## an adatom of Ti on free-standing monolayer 2H-MoS2
HSE06 hybrid DFT results
remark: not checked against measurements
binding energy of the free neutral atom to the sheet (positive if bound): 2.32 eV

## Cl adatom on free-standing monolayer 2H-WSe2
rev-vdW-DF2 results
remark: its spin or shape changed in this method; not checked against measurements
binding energy of the free neutral atom to the sheet (positive if bound): 1.14 eV

## Mo adatom on free-standing monolayer 2H-WS2
r2SCAN+rVV10 results
remark: the same atoms are lower as another defect; not checked against measurements
binding energy of the free neutral atom to the sheet (positive if bound): 0.82 eV

## 1T-SnS2 (monolayer, free-standing), defect: Cl adatom
HSE06 hybrid DFT results
remark: not checked against measurements
binding energy of the free neutral atom to the sheet (positive if bound): 0.49 eV

## In adatom on free-standing monolayer 2H-MoTe2
HSE06 hybrid DFT results
remark: not checked against measurements
binding energy of the free neutral atom to the sheet (positive if bound): 1.10 eV

## Cl adatom on free-standing monolayer 2H-MoSe2
r2SCAN+rVV10 results
remark: not checked against measurements
binding energy of the free neutral atom to the sheet (positive if bound): 1.02 eV